Simulation summary

crystal  space group  case  method  result
Hf₄Fe₄Au₂Rh₂AlIn₃  Fmm2  -  HSE06  density of states within about 0.4 eV of the Fermi level 0.217 states/eV per atom; spin polarisation near the Fermi level 42.66 %; largest spin moment on one atom 2.924 μB
MgNi₈  I4/mmm  magnetic moments reversed on every other (001) plane  N12  density of states within about 0.4 eV of the Fermi level 1.983 states/eV per atom; largest spin moment on one atom 0.000 μB
AgAu7CuSn2  Cm  -2.25% uniaxial strain along [100], other dimensions held  r2SCAN  density of states within about 0.4 eV of the Fermi level 0.297 states/eV per atom; energy relative to the unstrained cell 4.330 meV/atom; uniaxial stress, positive in tension -3.458 GPa
Sr₃Pd₃Ga₂Sn  Ima2  -  PBEsol  density of states within about 0.4 eV of the Fermi level 0.497 states/eV per atom; energy relative to the Amm2 order -0.945 meV/atom
Co7Ni5  Pmm2  +1% uniaxial strain along [001]  r2SCAN  density of states within about 0.4 eV of the Fermi level 0.966 states/eV per atom; spin polarisation near the Fermi level -73.73 %; largest spin moment on one atom 1.903 μB
HfW₂VO₈  C222  -  PBEsol  density of states within about 0.4 eV of the Fermi level 0.270 states/eV per atom
Cr₄AgZnSe₈  F-43m  -  TPSS  density of states within about 0.4 eV of the Fermi level 0.320 states/eV per atom; spin polarisation near the Fermi level 61.54 %; largest spin moment on one atom 2.973 μB
Cu₂SnTe₃  Cmc2₁  +2% biaxial (001) strain at constant perpendicular cell length  r2SCAN  density of states within about 0.4 eV of the Fermi level 0.281 states/eV per atom; energy relative to the unstrained cell 7.864 meV/atom; mean in-plane stress, positive in tension 2.204 GPa
Pd₄Cu₃Ga  Fmmm  -  r2SCAN  density of states within about 0.4 eV of the Fermi level 0.241 states/eV per atom
Ge₆Si₅C₃  Cm  -1% [001] uniaxial strain  PBEsol  density of states within about 0.4 eV of the Fermi level 0.085 states/eV per atom; energy relative to the unstrained cell 0.777 meV/atom; uniaxial stress, positive in tension -1.408 GPa
ZrNiGe  Pnma  +2% uniaxial strain along [010]  r2SCAN  density of states within about 0.4 eV of the Fermi level 0.468 states/eV per atom; energy relative to the unstrained cell 3.486 meV/atom; uniaxial stress, positive in tension 3.550 GPa
SrV₂O₄  Cmcm  at the lattice parameters of CaV₂O₄  optPBE-vdW  density of states within about 0.4 eV of the Fermi level 0.476 states/eV per atom
SrLi₆Zn₄  P-6m2  -  LDA  density of states within about 0.4 eV of the Fermi level 0.501 states/eV per atom
Rh₃Ni₃Ru₂Al₈  P4/mmm  -  SCAN  density of states within about 0.4 eV of the Fermi level 0.321 states/eV per atom
Re₃Fe₂Co₃  Pm  -  SOGGA  density of states within about 0.4 eV of the Fermi level 1.032 states/eV per atom; largest spin moment on one atom 2.407 μB
Sn₄Zn₄Se₇Te  P3m1  -  r2SCAN  density of states within about 0.4 eV of the Fermi level 0.240 states/eV per atom